Simulation summary

RPBE gives Sc2AlGaSiO8 (Cm) (remark: doubtful: it includes the strain energy of another functional's geometry) a mixing enthalpy with respect to C2/m Sc2Ga2SiO8 and C2/m Sc2Al2SiO8 of 2.951 meV atom⁻¹.